First-principles data

At the r²SCAN level, Sr2CuZnO2Se2 (space group P3m1) shows a mean phonon frequency (Sr) of 129 cm-1, a mean phonon frequency (Cu) of 138 cm-1, a mean phonon frequency (Zn) of 155 cm-1, a mean phonon frequency (O) of 369 cm-1 and a mean phonon frequency (Se) of 136 cm-1.
At the r2SCAN+rVV10 level, F1 P1 S2 (space group Pnna) (at 300 K) shows a frequency below which heat is carried (50%) of 107 cm-1 and a frequency below which heat is carried (90%) of 350 cm-1.
According to r²SCAN, BiScO3 (space group C2/c) has a rms displacement at 298 K (O, a) of 0.099 Å, a rms displacement at 298 K (O, b) of 0.095 Å and a rms displacement at 298 K (O, c) of 0.092 Å.
According to r²SCAN, Mg1 S4 Zn3 (space group Pm) has an elastic constant (C44) of 28.4 GPa, an elastic constant (C55) of 25.7 GPa, an elastic constant (C66) of 25.3 GPa, an elastic constant (C15) of 0.0 GPa, an elastic constant (C25) of 0.3 GPa and an elastic constant (C35) of -0.4 GPa.
At the r²SCAN level, cubic zirconium oxide sulfide (at 300 K) shows a median free path (heat carriers) of 36 nm, a median speed (heat carriers) of 3.1 km/s and a median lifetime (heat carriers) of 12 ps.
According to r2SCAN+rVV10, Bi1 Ga1 Te1 (space group Pm) (at 300 K) has a lattice thermal conductivity of 2.7 W/(m K), an isotopically pure lattice thermal conductivity of 2.7 W/(m K), a lattice thermal conductivity in 100 nm grains of 1.7 W/(m K), a lattice thermal diffusivity of 2.3 mm²/s, an isochoric heat capacity of 1.15 MJ/(m³ K) and a heat capacity weighted anharmonic linewidth percent of frequency of 0.96.
According to r²SCAN, Sr2CeO4 (space group Pbam) has an energy above hull of 0.0 meV/atom, a cohesive energy of 6.04 eV/atom and a density of 5.51 g/cm³.
According to r2SCAN+rVV10, 1T-SnSeS (at 600 K) has a cubic forces at classical thermal displacements percent of harmonic of 23, a four phonon percent of heat carrying phonons scattering of 9 and a tunnelling percent of conductivity of 2.
According to r²SCAN, CaSc₂O₄ (calcium scandium oxide) (space group Pnma) has a static permittivity of 20.1.
At the r2SCAN+U level, o-lithium manganese dioxide shows a rms displacement along one axis at 0 K (Li) of 0.094 Å, a rms displacement along one axis at 0 K (Mn) of 0.038 Å and a rms displacement along one axis at 0 K (O) of 0.056 Å.
According to r²SCAN, Ga1 Pt5 Ti1 (space group P4/mmm) has a highest phonon energy of 33 meV.
According to r2SCAN + spin-orbit coupling, CB electrons in Ag2 Ba1 F2 Se2 Sr1 (space group P4mm) has a Seebeck coefficient at 900 K (doping 1e+18 per cm³) of -498 μV/K, a Seebeck coefficient at 900 K (doping 1e+19 per cm³) of -303 μV/K and a Seebeck coefficient at 900 K (doping 1e+20 per cm³) of -130 μV/K.
According to r2SCAN+rVV10, Al2Se3 (space group Cc) has a rms displacement at 298 K (Al, a) of 0.103 Å, a rms displacement at 298 K (Al, b) of 0.103 Å, a rms displacement at 298 K (Al, c) of 0.100 Å, a rms displacement at 298 K (Se, a) of 0.103 Å, a rms displacement at 298 K (Se, b) of 0.104 Å and a rms displacement at 298 K (Se, c) of 0.108 Å.
According to r2SCAN+U, Al1 Mo1 O9 P2 (space group P4/ncc) has a percent change of axes for 1 percent of volume (a) of 0.25 and a percent change of axes for 1 percent of volume (c) of 0.50.
According to r²SCAN, In2 Te1 (space group P3̄m1) has a phonon energy below which half of the resistivity at 77 K lies of 8.0 meV.
According to PBEsol + spin-orbit coupling, As3 Sn4 (space group R3̄m) has a phonon energy below which half of the resistivity at 77 K lies of 11 meV.